{"compound": "wurtzite AlN", "space_group": "P63mc", "system": "Ga on Al's site next to interstitial N, charge +2, spin 1/2, about C1 symmetry, nucleus: N with 4 Al at 1.83 to 1.90 Å, 3.7 Å from the atom with the most spin", "method": "PBEsol on HSE06 geometries", "¹⁴N isotropic hyperfine coupling constant [MHz]": 4.61, "¹⁴N anisotropic hyperfine constant b (A∥ = a + 2b) [MHz]": 1.80, "quadrupolar coupling constant CQ for nitrogen-14 [MHz]": -0.30, "Voronoi atomic spin population ρ [electrons]": 0.034}
{"compound": "boron nitride", "space_group": "F-43m", "system": "cobalt atom occupying a boron lattice site (CoB), charge +1, spin 1/2, about Cs symmetry, nucleus: N with 3 B at 1.52 to 1.56 Å and 1 Co at 1.74 Å, 1.74 Å from the atom with the most spin", "method": "DD-PBE0 on HSE06 geometries", "¹⁴N isotropic hyperfine coupling constant [MHz]": 10.2, "¹⁴N anisotropic hyperfine constant b (A∥ = a + 2b) [MHz]": 8.19, "quadrupolar coupling constant CQ for nitrogen-14 [MHz]": -0.77, "Voronoi atomic spin population ρ [electrons]": 0.117}
{"compound": "gallium nitride", "system": "beryllium atom occupying a gallium lattice site complexed with an indium atom occupying a gallium lattice site (BeGa–InGa), charge 0, spin 1/2, about C1 symmetry, nucleus: N with 4 Ga at 1.95 to 1.96 Å, 2.98 Å from the atom with the most spin", "method": "DD-PBE0 on HSE06 geometries", "¹⁴N isotropic hyperfine coupling constant [MHz]": 3.70, "¹⁴N anisotropic hyperfine constant b (A∥ = a + 2b) [MHz]": 2.68, "quadrupolar coupling constant CQ for nitrogen-14 [MHz]": 0.25, "Voronoi atomic spin population ρ [electrons]": 0.047}
{"compound": "theta-alumina", "system": "nitrogen atom occupying an oxygen lattice site complexed with a nitrogen atom occupying an oxygen lattice site (NO–NO), charge -1, spin 1/2, on the O site with 3 Al at a mean 1.79 Å and the O site with 3 Al at a mean 1.79 Å, about C2h symmetry, nucleus: N with 3 Al at 1.78 to 1.85 Å, part of the defect and with the most spin, mean of 2 alike", "method": "r2SCAN on HSE06 geometries", "remark": "this charge is never the stable one; in a test radical the isotropic part was over 25% off the all-electron value", "¹⁴N isotropic hyperfine coupling constant [MHz]": 50.9, "¹⁴N anisotropic hyperfine constant b (A∥ = a + 2b) [MHz]": 23.6}
{"compound": "β-Si3N4", "space_group": "P63/m", "system": "Nb on Si's site, charge -1, spin 1, about Cs symmetry, nucleus: N with 2 Si at 1.69 Å and 1 Nb at 2.13 Å, 2.13 Å from the atom with the most spin", "method": "HSE06 hybrid DFT", "¹⁴N isotropic hyperfine coupling constant [MHz]": -3.94, "¹⁴N anisotropic hyperfine constant b (A∥ = a + 2b) [MHz]": -0.33, "quadrupolar coupling constant CQ for nitrogen-14 [MHz]": -1.53, "EFG asymmetry parameter η": 0.72, "Voronoi atomic spin population ρ [electrons]": 0.067, "atomic s spin population ρs (PAW sphere) [electrons]": -0.003}
{"compound": "m-zirconia", "system": "nitrogen atom occupying an oxygen lattice site complexed with a silicon atom occupying a zirconium lattice site (NO–SiZr), charge 0, spin 1/2, on the O site with 4 Zr at a mean 2.21 Å, about C1 symmetry, nucleus: N with 1 Si at 1.77 Å and 3 Zr at 2.42 to 2.86 Å, part of the defect and with the most spin", "method": "PBEsol on HSE06 geometries", "remark": "this charge is never the stable one", "¹⁴N isotropic hyperfine coupling constant [MHz]": 20.2, "¹⁴N anisotropic hyperfine constant b (A∥ = a + 2b) [MHz]": 31.1, "quadrupolar coupling constant CQ for nitrogen-14 [MHz]": 4.19, "Voronoi atomic spin population ρ [electrons]": 0.689}
{"compound": "baddeleyite-type hafnium oxide", "system": "niobium atom occupying a hafnium lattice site complexed with the nitrogen interstitial (Nb_Hf–N_i), charge +1, spin 1/2, about C1 symmetry, nucleus: N with 1 O at 1.33 Å, 1 Nb at 2.09 Å and 2 Hf at 2.21 to 2.46 Å, part of the defect and with the most spin", "method": "HSE06 hybrid DFT", "remark": "this charge is never the stable one", "¹⁴N isotropic hyperfine coupling constant [MHz]": 17.8, "¹⁴N anisotropic hyperfine constant b (A∥ = a + 2b) [MHz]": 29.5, "Voronoi atomic spin population ρ [electrons]": 0.553, "atomic s spin population ρs (PAW sphere) [electrons]": 0.013, "atomic p spin population ρp (PAW sphere) [electrons]": 0.373}
{"compound": "gallium arsenide", "system": "gallium antisite on the arsenic site complexed with a nitrogen atom occupying an arsenic lattice site (GaAs–NAs), charge +1, spin 1/2, about C1 symmetry, nucleus: N with 4 Ga at 2.03 to 2.07 Å, part of the defect, 3.99 Å from the atom with the most spin", "method": "HSE06 hybrid DFT", "¹⁴N isotropic hyperfine coupling constant [MHz]": -0.58, "¹⁴N anisotropic hyperfine constant b (A∥ = a + 2b) [MHz]": 0.30, "quadrupolar coupling constant CQ for nitrogen-14 [MHz]": -0.23, "EFG asymmetry parameter η": 0.30, "Voronoi atomic spin population ρ [electrons]": 0.002, "atomic p spin population ρp (PAW sphere) [electrons]": 0.001}
{"compound": "zinc oxide", "system": "copper atom occupying a zinc lattice site complexed with a nitrogen atom occupying an oxygen lattice site (CuZn–NO), charge -1, spin 1/2, about C3v symmetry, nucleus: N with 1 Cu at 1.87 Å and 3 Zn at 1.92 Å, part of the defect, 1.87 Å from the atom with the most spin", "method": "r2SCAN on HSE06 geometries", "remark": "in a test radical the isotropic part was over 25% off the all-electron value", "¹⁴N isotropic hyperfine coupling constant [MHz]": 24.8, "¹⁴N anisotropic hyperfine constant b (A∥ = a + 2b) [MHz]": 11.2}